Compound & Space group & System & Method & Remark & Surface energy [J/m²] \\
\hline
ordered WGe$_{0.5}$Si$_{1.5}$ (001) & P2$_{1}$/m & film thickness 7.9 Å & r2SCAN+SOC & - & 2.32 \\
VMo$_{2}$CrN$_{4}$ (11-20) & P-6m2 & film thickness 4.1 Å & MACE-MPA-0 (machine-learned potential) & - & 2.07 \\
V$_{3}$W$_{3}$Mo$_{2}$ (010) & Immm & film thickness 10.9 Å & hybrid DFT (HSE06) & doubtful: it includes the strain energy of another functional's geometry & 3.35 \\
LiYbPb (11-20) & P-6m2 & film thickness 7.3 Å & DFT (PBEsol) & - & 0.88 \\
CoNi4Al5 & C2/m & (110) surface, 7.6 Å film & hybrid DFT (HSE06) & doubtful: it includes the strain energy of another functional's geometry & 2.03 \\
V3C & Cmcm & (010) surface, 12.6 Å film & optB88-vdW & doubtful: it includes the strain energy of another functional's geometry & 3.14 \\
Zr$_{2}$Nb$_{2}$CN$_{3}$ (11-20) & R3m & film thickness 7.9 Å & r2SCAN+D3(BJ)-ATM & - & 3.00 \\
orthorhombic Pt$_{3}$Si (100) & - & film thickness 13.8 Å & BEEF-vdW & doubtful: it includes the strain energy of another functional's geometry & 1.69 \\
SrZnBiSb & I4/mmm & (100) surface, 9.0 Å film & hybrid DFT (HSE06) & doubtful: it includes the strain energy of another functional's geometry & 0.47 \\
tellurium dioxide (100) & Ima2 & film thickness 10.4 Å & DFT-LDA & doubtful: it includes the strain energy of another functional's geometry & 0.45 \\
Ba$_{2}$Ag$_{2}$Sn (010) & C2/c & film thickness 6.3 Å & BLYP+D3 & doubtful: it includes the strain energy of another functional's geometry & 0.99 \\
Al2PSb & I-42d & (110) surface, 10.3 Å film & r2SCAN+D3(BJ) & - & 0.94 \\
RhTeS$_{2}$ (11-20) & R-3m & film thickness 3.5 Å & DFT (r2SCAN) & - & 0.52 \\
Nb$_{5}$Mo$_{4}$ (10-10) & P-3m1 & film thickness 7.8 Å & hybrid DFT (HSE06) & doubtful: it includes the strain energy of another functional's geometry & 3.06 \\
IrNiSi (110) & F-43m & film thickness 3.8 Å & DFT (PBEsol) & - & 2.42 \\
CaCo$_{2}$Sb$_{2}$ (100) & I4/mmm & film thickness 8.5 Å & optPBE-vdW & doubtful: it includes the strain energy of another functional's geometry & 0.90 \\
HgP$_{2}$ (001) & P4$_{3}$2$_{1}$2 & film thickness 4.9 Å & DFT (r2SCAN) & - & 0.40 \\
Cu$_{2}$InSn (001) & Pmmn & film thickness 14.3 Å & hybrid DFT (HSE06) & doubtful: it includes the strain energy of another functional's geometry & 0.83 \\
rubidium superoxide (010) & C2/c & film thickness 4.5 Å & DFT (PBEsol) & - & 0.24 \\
HfTiSi (10-10) & P-62m & film thickness 12.0 Å & rev-vdW-DF2 & doubtful: it includes the strain energy of another functional's geometry & 2.65 \\
PtNi2Ga & I-4m2 & (100) surface, 3.7 Å film & PET-OMat-S (machine-learned potential) & - & 1.78 \\
Ru$_{4}$Rh$_{3}$ (0001) & P6$_{3}$/m & film thickness 8.5 Å & PET-OMat-S (machine-learned potential) & - & 2.40 \\
LiTlZnSe$_{2}$ (010) & C2/m & film thickness 6.2 Å & r2SCAN+SOC & doubtful: it includes the strain energy of another functional's geometry & 0.37 \\
LaPdSn & Pnma & (001) surface, 15.8 Å film & PET-OMAD-S (machine-learned potential) & - & 1.15 \\